First-principles data

[r2SCAN-D4//ωB97X-D3(BJ)] gas-phase dissociation Ti(NMe2)(OH)2 → Ti(NMe2)(OH) + OH (remark: not checked against measurements): bond dissociation energy at 0 K = 5.26 eV
[PBE0-D3(BJ)//ωB97X-D3(BJ)] the gas-phase dissociation BBr3(OMe2) → BBr3 + Me2O (remark: not checked against measurements): bond dissociation energy at 0 K = 0.53 eV
[ωB97M-V//ωB97X-D3(BJ)] cleavage of the SO₂(OH)–OH bond in gas-phase H₂SO₄, parent molecule: sulfuric acid (remark: not checked against measurements): bond dissociation energy at 0 K = 3.87 eV
[ωB97M-V//ωB97X-D3(BJ)] gas-phase dissociation WCp(NO) → W(NO) + Cp (remark: not checked against measurements; a ground state's spin is unsure; spin-contaminated): bond dissociation energy at 0 K = 4.35 eV